Simulation summary

- KAg<sub>3</sub>SnSe<sub>4</sub> (P-43m): PBEsol+SOC (remark: doubtful) hole mass (harmonic mean over directions) 0.692 m_e
- Ca2MgAsClI2 (Pm): r2SCAN meta-GGA (remark: doubtful) hole mass (harmonic mean over directions) 1.174 m_e
- MgZnSn<sub>2</sub>P<sub>3</sub>Sb (P1): SG4 hole mass (harmonic mean over directions) 0.140 m_e, highest zone-centre vibration of the computed cell 365.4 cm⁻¹, energy of mixing from Zn2Sn2P3Sb and Mg2Sn2P3Sb in the C2 structure 7.348 meV/atom
- SnZn3Se3Te (P3m1): DFT-LDA (remark: doubtful: the gap is so narrow that the bands may be inverted) hole mass (harmonic mean over directions) 0.192 m_e
- InGeS (R-3m): r2SCAN+rVV10 hole mass (harmonic mean over directions) 0.180 m_e
- HfTeS<sub>4</sub> (C2/m): r2SCAN+D3(BJ) hole mass (harmonic mean over directions) 0.272 m_e
- MgGa2PbN4 (I-42m): r2SCAN meta-GGA hole mass (harmonic mean over directions) 0.291 m_e, shear modulus (Hill average) 75.83 GPa, Young's modulus (Hill average) 194.9 GPa, elastic constant C11 202.2 GPa, elastic constant C12 124.3 GPa
- Al<sub>2</sub>Ga<sub>2</sub>Sb<sub>3</sub>P (Cmm2): HSE06 hybrid DFT hole mass (harmonic mean over directions) 0.168 m_e, energy of mixing from Ga4Sb3P and Al4Sb3P in the P-43m structure 2.826 meV/atom
- Ag<sub>2</sub>Zn<sub>2</sub>AlGaS<sub>6</sub> (P1): r2SCAN+D4 hole mass (harmonic mean over directions) 1.178 m_e
- Rb<sub>2</sub>CdZnP<sub>2</sub> (P-6m2): DFT-LDA (remark: doubtful: the gap is so narrow that the bands may be inverted) hole mass (harmonic mean over directions) 0.128 m_e
- NaSrAs (F-43m): DFT (PBEsol) (remark: doubtful) hole mass (harmonic mean over directions) 1.122 m_e
- Sn<sub>2</sub>GeSiO<sub>8</sub> (C2/m): DFT-LDA hole mass (harmonic mean over directions) 1.360 m_e
- CsRbLi2BrCl3 (Cm): r2SCAN meta-GGA (remark: doubtful) hole mass (harmonic mean over directions) 2.074 m_e
- Mg<sub>2</sub>Si<sub>2</sub>P<sub>3</sub>As (C2): r2SCAN+D4 hole mass (harmonic mean over directions) 0.344 m_e
- ScLiSe<sub>2</sub> (R3m): optB88-vdW hole mass (harmonic mean over directions) 0.388 m_e, elastic constant C11 91.75 GPa, elastic constant C12 28.11 GPa, elastic constant C13 17.49 GPa, elastic constant C33 93.87 GPa
- Ge<sub>4</sub>SF<sub>6</sub> (R3): r2SCAN+rVV10 hole mass (harmonic mean over directions) 1.273 m_e
- Ti<sub>4</sub>Ni<sub>3</sub>PtGe<sub>4</sub> (P-43m): r2SCAN meta-GGA hole mass (harmonic mean over directions) 0.739 m_e, shear modulus (Hill average) 84.03 GPa, Young's modulus (Hill average) 214.6 GPa, highest zone-centre vibration of the computed cell 314.1 cm⁻¹, energy of mixing from TiPtGe and TiNiGe in the F-43m structure 19.01 meV/atom, Poisson's ratio (Hill average) 0.277
- CsRbLi<sub>4</sub>AsP (Pmm2): rVV10+SOC (remark: doubtful) hole mass (harmonic mean over directions) 0.430 m_e
- MgAg<sub>2</sub>GeO<sub>4</sub> (I-4): DFT (PBEsol) (remark: doubtful: the gap is so narrow that the bands may be inverted) hole mass (harmonic mean over directions) 2.544 m_e
- Cs4SeTe (P4/mmm): mTASK (remark: doubtful) hole mass (harmonic mean over directions) 2.891 m_e
- K<sub>2</sub>PbSnAs<sub>2</sub> (P3m1): TASK hole mass (harmonic mean over directions) 0.567 m_e
- BaSr<sub>4</sub>O<sub>5</sub> (C2/m): r2SCAN meta-GGA (remark: doubtful) hole mass (harmonic mean over directions) 1.512 m_e
- Rb<sub>2</sub>AgZrOF<sub>5</sub> (I4mm): DFT-LDA hole mass (harmonic mean over directions) 1.506 m_e
- Be<sub>4</sub>SO<sub>3</sub> (Amm2): r2SCAN+rVV10 hole mass (harmonic mean over directions) 0.496 m_e, energy of mixing from BeO and BeS in the P42/mnm structure 259.8 meV/atom
- KBaBiI<sub>6</sub> (P312): r2SCAN meta-GGA (remark: doubtful) hole mass (harmonic mean over directions) 2.225 m_e
- strontium carbonate (SrCO<sub>3</sub>) (P2<sub>1</sub>/m): DFT-LDA hole mass (harmonic mean over directions) 1.814 m_e
- K3LuBr6 (R3): DFT (PBEsol) (remark: doubtful) hole mass (harmonic mean over directions) 1.278 m_e
- Cs<sub>3</sub>Li<sub>3</sub>Sb<sub>2</sub> (R-3m): r2SCAN meta-GGA hole mass (harmonic mean over directions) 1.434 m_e
- scandium(III) telluride (Sc<sub>2</sub>Te<sub>3</sub>) (R-3c): r2SCAN meta-GGA hole mass (harmonic mean over directions) 0.188 m_e
- Li2CaSnTe2Se2 (Fmm2): DFT (PBEsol) hole mass (harmonic mean over directions) 0.525 m_e, shear modulus (Hill average) 10.96 GPa, Young's modulus (Hill average) 28.92 GPa, Poisson's ratio (Hill average) 0.319, longitudinal speed of sound in a polycrystal 2.932 km/s
- Ba<sub>2</sub>Ag<sub>2</sub>IBr<sub>5</sub> (Cm): r2SCAN meta-GGA hole mass (harmonic mean over directions) 1.128 m_e, highest zone-centre vibration of the computed cell 148.9 cm⁻¹, energy of mixing from BaAgI3 and BaAgBr3 in the C2/m structure 8.068 meV/atom
- Y2Se3 (C2/m): r2SCAN meta-GGA hole mass (harmonic mean over directions) 0.550 m_e